Computed values

| compound | symmetry | theory | volume [A^3/atom] |
|---|---|---|---|
| Cs2ZnO2 | I4/mmm | r2SCAN | 26.8 |